{"compound": "gaseous Si(NH2)(OMe)3", "system": "name: aminotrimethoxysilane", "method": "ωB97M-V//ωB97X-D3(BJ)", "remark": "not checked against measurements", "vertical ionization energy [eV]": 9.87, "adiabatic ionization energy [eV]": 9.01}
{"compound": "gaseous Si(iPr)F2", "system": "name: difluoro(isopropyl)silicon", "method": "PBE0-D3(BJ)//ωB97X-D3(BJ)", "remark": "not checked against measurements", "vertical ionization energy [eV]": 8.58, "adiabatic ionization energy [eV]": 7.46, "vertical electron affinity [eV]": 0.90, "anion vertical detachment energy [eV]": 2.08}
{"compound": "gaseous HfPh(OMe)3", "system": "name: trimethoxo(phenyl)hafnium", "method": "r2SCAN-D4//ωB97X-D3(BJ)", "remark": "not checked against measurements", "vertical ionization energy [eV]": 8.19, "adiabatic ionization energy (the cation is rearranged) [eV]": 7.63}
{"compound": "gaseous TaF4(OSiMe3)", "system": "name: tetrafluoro(trimethylsiloxo)tantalum", "method": "PBE0-D3(BJ)//ωB97X-D3(BJ)", "remark": "not checked against measurements", "vertical ionization energy [eV]": 10.83, "adiabatic ionization energy (the cation is rearranged) [eV]": 9.55, "adiabatic electron affinity [eV]": 0.68, "anion vertical detachment energy [eV]": 2.15}
{"compound": "gaseous PdH(acac)", "system": "name: (acetylacetonato)hydridopalladium", "method": "PBE0-D3(BJ)//ωB97X-D3(BJ)", "remark": "not checked against measurements", "vertical ionization energy [eV]": 8.39, "adiabatic ionization energy (the cation is rearranged) [eV]": 6.60, "vertical electron affinity [eV]": 1.19, "adiabatic electron affinity [eV]": 1.63, "anion vertical detachment energy [eV]": 2.23}
{"compound": "gaseous SiCpH2", "system": "name: (cyclopentadienyl)dihydridosilicon", "method": "r2SCAN-D4//ωB97X-D3(BJ)", "remark": "not checked against measurements", "vertical ionization energy [eV]": 7.59, "adiabatic ionization energy [eV]": 6.18, "vertical electron affinity [eV]": 0.81, "adiabatic electron affinity (the anion is rearranged) [eV]": 1.47, "anion vertical detachment energy (the anion is rearranged) [eV]": 2.17}
{"compound": "gaseous GeF2I2", "system": "name: difluorodiiodogermane", "method": "CCSD(T)//ωB97X-D3(BJ)", "vertical ionization energy [eV]": 10.22}
{"compound": "gaseous NbOBr2", "system": "name: dibromooxoniobium", "method": "ωB97M-V//ωB97X-D3(BJ)", "remark": "not checked against measurements", "vertical ionization energy [eV]": 8.94, "adiabatic ionization energy [eV]": 8.59, "vertical electron affinity [eV]": 2.05, "adiabatic electron affinity [eV]": 2.34, "anion vertical detachment energy [eV]": 2.57}
{"compound": "gaseous Ca(allyl)", "system": "name: (allyl)calcium", "method": "r2SCAN-D4//ωB97X-D3(BJ)", "remark": "not checked against measurements", "vertical ionization energy [eV]": 5.25, "adiabatic ionization energy [eV]": 5.19, "vertical electron affinity [eV]": 0.60, "adiabatic electron affinity [eV]": 0.67, "anion vertical detachment energy [eV]": 0.71}
{"compound": "gaseous MoCl3", "system": "name: molybdenum trichloride", "method": "B2GP-PLYP-D3(BJ)//ωB97X-D3(BJ)", "remark": "not checked against measurements", "vertical ionization energy [eV]": 9.03, "adiabatic ionization energy [eV]": 8.86, "vertical electron affinity [eV]": 1.69, "adiabatic electron affinity [eV]": 2.39, "anion vertical detachment energy [eV]": 3.05}
{"compound": "gaseous CoFCl2", "system": "name: dichlorofluorocobalt", "method": "B2GP-PLYP-D3(BJ)//ωB97X-D3(BJ)", "remark": "not checked against measurements", "vertical ionization energy [eV]": 11.74, "adiabatic ionization energy (the cation is rearranged) [eV]": 10.79, "vertical electron affinity [eV]": 4.01, "adiabatic electron affinity [eV]": 4.44}
{"compound": "gaseous CF3CF=CHF", "system": "name: (Z)-1,2,3,3,3-pentafluoropropene", "method": "CCSD(T)//ωB97X-D3(BJ)", "vertical ionization energy [eV]": 11.24, "adiabatic ionization energy [eV]": 10.68}
{"compound": "gaseous B(NMe2)", "system": "name: (dimethylamido)boron", "method": "PBE0-D3(BJ)//ωB97X-D3(BJ)", "vertical ionization energy [eV]": 8.27}
{"compound": "gaseous MoFCl", "system": "name: chlorofluoromolybdenum", "method": "ωB97M-V//ωB97X-D3(BJ)", "remark": "not checked against measurements", "vertical ionization energy [eV]": 8.89, "adiabatic ionization energy [eV]": 8.75, "vertical electron affinity [eV]": 1.11, "adiabatic electron affinity [eV]": 1.84, "anion vertical detachment energy [eV]": 2.33}
{"compound": "gaseous AlH3(SMe2)", "system": "name: (dimethyl sulfide)trihydridoaluminium", "method": "r2SCAN-D4//ωB97X-D3(BJ)", "remark": "not checked against measurements", "vertical ionization energy [eV]": 9.46, "adiabatic ionization energy [eV]": 8.59, "adiabatic electron affinity (the anion is in loosely held pieces) [eV]": 0.57, "anion vertical detachment energy (the anion is in loosely held pieces) [eV]": 3.57}
{"compound": "gaseous RhCp(NCMe)", "system": "name: (acetonitrile)(cyclopentadienyl)rhodium", "method": "ωB97M-V//ωB97X-D3(BJ)", "remark": "not checked against measurements", "vertical ionization energy [eV]": 5.79, "adiabatic ionization energy [eV]": 5.55}